Calculated properties

Mo1 S4 V1 (P2/m) was studied in vdW-DF-C09, where its electronic density of states near the Fermi level (within about 0.2 eV) equals 0.538 states/eV per atom.
Ge2 Ni1 Pt1 Si2 (R-3m) was studied in r²SCAN, where its electronic density of states near the Fermi level (within about 0.2 eV) equals 0.319 states/eV per atom.